First-principles data

crystal & symmetry & case & functional & result \\
\hline
SrZnCl₄ & #88 & at 300 K & r2SCAN+rVV10 & κL,a 1.6 W m-1 K-1; κL along b 1.6 W m-1 K-1; phonon thermal conductivity parallel to c 1.3 W m-1 K-1 \\
Sr₄NiO₆ & #167 & at 300 K & r2SCAN+U & lattice thermal conductivity (kL) 4.4 W m-1 K-1; lattice thermal conductivity without isotope scattering 4.4 W m-1 K-1; lattice thermal conductivity of a polycrystal with 100 nm grains 3.2 W m-1 K-1; lattice thermal diffusivity (D_lat) 1.8 mm²/s; constant-volume volumetric heat capacity ρc_v 2.43 MJ/(m³ K); anharmonic phonon line width in % of frequency (heat-capacity-weighted average) 1.8 \\
SrHfWO₆ & #163 & at 300 K & DFT (r2SCAN) & κL,a 4.3 W m-1 K-1; κL along b 4.3 W m-1 K-1; phonon thermal conductivity parallel to c 2.6 W m-1 K-1 \\
CuNb₂O₆ & #2 & at 300 K & DFT (r2SCAN) & lattice thermal conductivity (kL) 8.2 W m-1 K-1; lattice thermal conductivity without isotope scattering 8.2 W m-1 K-1; lattice thermal conductivity of a polycrystal with 100 nm grains 5.8 W m-1 K-1; lattice thermal diffusivity (D_lat) 3.3 mm²/s; constant-volume volumetric heat capacity ρc_v 2.51 MJ/(m³ K); anharmonic phonon line width in % of frequency (heat-capacity-weighted average) 1.9 \\